Computed values

[r²SCAN] InBiTeSe (R-3m), 2/2 superlattice: bulk modulus K = 35 GPa